First-principles data

We ran HSE03 on cubic rubidium selenide and found that its computed lowest direct bandgap is 2.924 eV.
We ran DFT (PBEsol) on 6H-SiC (space group P63mc) (-2.4% biaxial strain in the (11-20) plane) and found that its a-axis length is 3.032 Å, its unit cell dimension c is 14.74 Å, its crystal density is 3.348 g/cm3, its avg. NN distance rNN is 1.854 Å, its shortest bond length from Si to its first coordination sphere is 1.854 Å and its d_max from Si to its first coordination shell is 1.872 Å. In the lab, unstrained SiC (6H, P63mc) shows a = 3.073, c = 15.118 Å. In the lab, unstrained SiC (α (6H), P63mc) shows a density of 3.2 g/cm³.